Calculated properties

Pb23TiSn8Te32 (space group Cm) by r²SCAN+rVV10 -> formation energy -0.43 eV/atom
O$_{32}$Sc$_{15}$YZn$_8$ (space group R$\bar{3}$m) by HSE06 -> formation energy -3.06 eV/atom
Ge$_2$P$_2$S$_6$ (space group R$\bar{3}$) by r²SCAN+rVV10 -> formation energy -0.25 eV/atom
BaCu3Sb2 (space group C2/m) by r²SCAN+rVV10 -> formation energy -0.42 eV/atom
Mg$_2$Ni$_3$Si Laves phase by r²SCAN -> formation energy -0.44 eV/atom
rhombohedral perovskite AlLaO$_3$ by r²SCAN -> formation energy -3.63 eV/atom; vs experiment: formation enthalpy = -3588 kJ/mol for La2Al2O6 (298 K)
Sr15PbIn16O40 (space group P1) by r²SCANh -> formation energy -2.30 eV/atom
CuIn$_3$Sb$_2$Te$_2$ (space group P$\bar{4}$m2) by r²SCAN -> formation energy -0.30 eV/atom